Computed values

At the r²SCAN+rVV10 level, the (111) surface of Cs2O2Br (space group C2/m) shows a surface energy of 0.25 J/m².

According to r²SCAN+rVV10, Pt3Te2 (space group R32) has an incompressibility of 126 GPa.